Simulation summary

compound; space group; functional; remark; lowest zone-centre optic mode frequency (negative when imaginary) [cm⁻¹]
CoNi2B; Cmcm, No. 63; DFT (PBEsol); -; 126.8
Sc3Pt2; P-3m1, No. 164; SevenNet-l3i5 (machine-learned potential); -; 51.20
In4GaP4Sb; Imm2, No. 44; DFT (r2SCAN); -; 37.97
Co5InAl4; P4/mmm, No. 123; DFT (PBEsol); -; 88.14
Ti4CoCu3; I4mm, No. 107; DFT (PBEsol); -; 66.85
PdAuAgCu; P4mm, No. 99; EAM (force field); doubtful: it relaxed to a cell whose proportions differ from the given one's by over 8%; 74.12
FeIr2Pd; R3m, No. 160; DFT (PBEsol); -; 73.10
Ta2Mn3Si; P63/mmc, No. 194; PET-OMat-S (machine-learned potential); -; 75.46
Pt2Ni3B2; C2/m, No. 12; PET-OMat-S (machine-learned potential); -; 86.63
MgAgBi; P4/nmm; DFT (PBEsol); -; 37.58
PtAuCuIn; I-4m2, No. 119; DFT (PBEsol); -; 66.80
VMo2; C2/m, No. 12; PET-MAD-S 1.6 (machine-learned potential); -; 174.2
Ti2ZnO; Cmcm, No. 63; DFT (PBEsol); -; 104.2
Pd3NiZn2; Cmmm, No. 65; DFT (PBEsol); -; 39.42
PtCu6; R-3, No. 148; PET-OMAD-S (machine-learned potential); -; 114.2
Co4Pd; R-3m, No. 166; SevenNet-l3i5 (machine-learned potential); -; 68.39
ZrNbGa; I4/mmm, No. 139; SevenNet-0 (machine-learned potential); -; 79.15
RbLi2SbBr6; R-3, No. 148; MACE-MPA-0 (machine-learned potential); -; 39.18
RbCa2Cl5; Immm, No. 71; PET-OMAD-S+D3(BJ) (machine-learned potential); -; 54.04
Sr4Au2N; I4/mmm, No. 139; DFT (PBEsol); -; 39.98
Fe2ZnAl; I-4m2, No. 119; DFT (PBEsol); -; 161.5
YPt2GaGe; P4/nmm; SevenNet-l3i5 (machine-learned potential); doubtful: it relaxed to a cell whose proportions differ from the given one's by over 8%; 39.45
Ca2BiF; P21/c, No. 14; PET-MAD-S 1.6+D3(BJ) (machine-learned potential); -; 39.71
Hf2Ni2Ga; P4/mbm; SevenNet-0 (machine-learned potential); -; 53.16